DFT results

1. hexagonal Y3InN2 [P6_3/mmc], pressure: 12 GPa: TM electronic DOS in a window of about ±0.4 eV centered on the Fermi energy 0.380 states/eV per atom
2. TaMnIr2 [Pmmm], at 8 GPa: MGGAC (remark: not the ground state) electronic DOS in a window of about ±0.4 eV centered on the Fermi energy 0.635 states/eV per atom, largest single-site spin moment (m_max) 3.048 μ_B
3. tetragonal HgSnBi2 [P4_2/mmc]: PBEsol electronic DOS in a window of about ±0.4 eV centered on the Fermi energy 0.518 states/eV per atom, highest Γ-point phonon frequency of the simulation cell 91.05 cm-1
4. trigonal HfMo3Se2Te6 [P3m1]: rev-vdW-DF2 electronic DOS in a window of about ±0.4 eV centered on the Fermi energy 0.282 states/eV per atom
5. Ti4CoNiAl5 [Pm], -1% biaxial strain in the (010) plane: HISS electronic DOS in a window of about ±0.4 eV centered on the Fermi energy 0.329 states/eV per atom, strain-induced change in total energy 2.716 meV per atom, ⟨σ∥⟩ (tension positive) -2.980 GPa
6. rhombohedral Ba6Ni5Se15 [R32]: PBEsol electronic DOS in a window of about ±0.4 eV centered on the Fermi energy 0.648 states/eV per atom
7. FePbGe [Pbcm]: MS-PBEl electronic DOS in a window of about ±0.4 eV centered on the Fermi energy 0.608 states/eV per atom, spin polarization P close to the Fermi level -16.74 %, largest single-site spin moment (m_max) 2.437 μ_B
8. Ag3Cu3Pt [Cmcm], +1% biaxial strain in the (100) plane, other dimensions held: PBEsol electronic DOS in a window of about ±0.4 eV centered on the Fermi energy 0.304 states/eV per atom, strain-induced change in total energy 2.669 meV per atom, ⟨σ∥⟩ (tension positive) 3.143 GPa
9. orthorhombic HfSnS2Te2 [Imma], under biaxial strain of +2.4% in the (001) plane: LDA electronic DOS in a window of about ±0.4 eV centered on the Fermi energy 0.388 states/eV per atom
10. cubic WCu12 [Im-3]: r2SCAN electronic DOS in a window of about ±0.4 eV centered on the Fermi energy 0.509 states/eV per atom
11. Ru2PtMn [Pmmm]: PBEsol electronic DOS in a window of about ±0.4 eV centered on the Fermi energy 1.171 states/eV per atom, highest Γ-point phonon frequency of the simulation cell 247.2 cm-1, largest single-site spin moment (m_max) 1.109 μ_B
12. orthorhombic Ti3Ni5Al4 [Pmm2]: BEEF-vdW electronic DOS in a window of about ±0.4 eV centered on the Fermi energy 0.793 states/eV per atom
13. cubic La6GdSe8 [Fm-3m]: r2SCAN (remark: doubtful) electronic DOS in a window of about ±0.4 eV centered on the Fermi energy 0.581 states/eV per atom
14. TaCu6Al5 [Cmmm]: WC electronic DOS in a window of about ±0.4 eV centered on the Fermi energy 0.393 states/eV per atom
15. NbRu5RhAl5 [I-4m2]: PBEsol electronic DOS in a window of about ±0.4 eV centered on the Fermi energy 0.513 states/eV per atom, Voigt–Reuss–Hill shear modulus 117.2 GPa, modulus of elasticity (Hill average) 299.9 GPa, C11 387.2 GPa, C12 139.4 GPa, C13 151.6 GPa
16. Y2Co6Al3B [P-6m2], -1% uniaxial strain along [0001]: HSE06 electronic DOS in a window of about ±0.4 eV centered on the Fermi energy 0.299 states/eV per atom, largest single-site spin moment (m_max) 1.783 μ_B
17. trigonal NbGeC2 [P3m1], under biaxial strain of +1% in the (0001) plane: PBEsol electronic DOS in a window of about ±0.4 eV centered on the Fermi energy 0.328 states/eV per atom, strain-induced change in total energy 2.693 meV per atom, ⟨σ∥⟩ (tension positive) 3.493 GPa
18. trigonal Ti2Ir3Ru3 [P-3m1]: HSE12s+SOC electronic DOS in a window of about ±0.4 eV centered on the Fermi energy 0.635 states/eV per atom
19. Pb3Au2Hg2Sb4 [P-3m1]: r2SCAN (remark: doubtful: the average over energy may be far from the value at the Fermi level itself, and can even change the other way) electronic DOS in a window of about ±0.4 eV centered on the Fermi energy 0.328 states/eV per atom
20. orthorhombic Ag2Zn5Al [Pbam], under biaxial strain of +3% in the (010) plane: PBEsol electronic DOS in a window of about ±0.4 eV centered on the Fermi energy 0.293 states/eV per atom, ⟨σ∥⟩ (tension positive) 3.620 GPa
21. monoclinic ordered Hf0.625Zr0.375N [P2/m], under biaxial strain of -0.75% in the (001) plane: PBEsol electronic DOS in a window of about ±0.4 eV centered on the Fermi energy 0.282 states/eV per atom, strain-induced change in total energy 2.108 meV per atom, ⟨σ∥⟩ (tension positive) -3.750 GPa
22. monoclinic Ti2SnPtS8 [P2/m]: LDA electronic DOS in a window of about ±0.4 eV centered on the Fermi energy 0.272 states/eV per atom
23. trigonal WV2S2Se4 [P3m1], NSP calculation: LDA electronic DOS in a window of about ±0.4 eV centered on the Fermi energy 0.544 states/eV per atom
24. orthorhombic CuNiO2 [Pmmm], +1% strain along [010], no Poisson relaxation: r2SCAN electronic DOS in a window of about ±0.4 eV centered on the Fermi energy 0.499 states/eV per atom, strain-induced change in total energy 0.808 meV per atom, uniaxial stress (+ tensile, − compressive) 2.553 GPa